Simulation summary

AgSbSn2O6 (#146)
functional: optB88-vdW
remark: doubtful: it relaxed to a cell whose proportions differ from the given one's by over 8%
theoretical band gap: 1.30 eV

W2SiGe (#47)
functional: PBE+SOC
theoretical band gap: 0.00 eV

TiGeSi (#15), +1.6% biaxial strain in the (001) plane, other dimensions held
functional: PBEsol
theoretical band gap: 0.00 eV

TaMoS4 (Cm), +1.5% biaxial strain in the (100) plane, other dimensions held
functional: LDA
theoretical band gap: 0.00 eV

Ti4FeS8 (#12)
functional: LDA
theoretical band gap: 0.00 eV

BaTe2 (#140), +2% biaxial strain in the (001) plane, other dimensions held
functional: r2SCAN
theoretical band gap: 0.81 eV

Cd3Zn3TeS2Se3 (#157)
functional: PBE
theoretical band gap: 0.85 eV

PbTiO3 (Pm-3m), on the lattice of PbZrO3
functional: HSEsol
theoretical band gap: 2.70 eV

Ga2Se3 (#178)
functional: HSE06@PBE
theoretical band gap: 2.08 eV
lab value: Ga2Se3 (β, Cc): band gap = 2.04 eV (77 K, indirect, electroabsorption)

A-type Y2O3 (P-3m1), at 3 GPa
functional: PBE
theoretical band gap: 4.20 eV
lab value: Y2O3 (Ia-3) at ambient pressure: band gap = 5.6 eV (approximate)

Hf3ZrO8 (#115), -0.5% biaxial strain in the (100) plane
functional: PBE
theoretical band gap: 4.36 eV

Ge3Si5 (#8)
functional: HSE06@PBE
theoretical band gap: 0.77 eV

In3NAsSb (#156), +1.6% biaxial strain in the (0001) plane, other dimensions held
functional: r2SCAN
theoretical band gap: 0.00 eV

tetragonal W5Si3, +2% uniaxial strain along [001]
functional: WC
theoretical band gap: 0.00 eV
lab value: unstrained W5Si3 (I4/mcm): band gap = 0 eV (a metal, no gap)

CsCu4As3 (#123)
functional: LDA
theoretical band gap: 0.00 eV

AuTeI (#14)
functional: HSE06@PBE
theoretical band gap: 1.49 eV
lab value: optical gap = 0.9 eV (approximate value, spectral reflectance)

La2Au4CdGe (R-3m), +2.4% biaxial strain in the (10-10) plane, other dimensions held
functional: PBE
theoretical band gap: 0.00 eV

RbC8 (#191), +2% biaxial strain in the (0001) plane
functional: r2SCAN+D4
theoretical band gap: 0.00 eV
lab value: unstrained RbC8 (Fddd): band gap = 0 eV (a metal, no gap)

cubic Na2S
functional: PBEsol
theoretical band gap: 2.42 eV

Cd4S3Se (#38), +3% uniaxial strain along [010], other dimensions held
functional: HSE06
theoretical band gap: 1.67 eV

TaNbW2 (#216), at 12 GPa
functional: PW91
theoretical band gap: 0.00 eV

WMoSeTe3 (#156)
functional: rev-vdW-DF2
theoretical band gap: 0.62 eV

Y3Sc2GaN6 (#156), +1.6% biaxial strain in the (11-20) plane
functional: HSE06
theoretical band gap: 1.24 eV

SnCdS2 (#99)
functional: HSE06
theoretical band gap: 0.00 eV